{"formula": "Nb2Re2S7Te", "sg": "Pm, No. 6", "xc": "vdW-DF3-opt1", "harmonic mean of the directional hole effective masses [m0]": 1.079}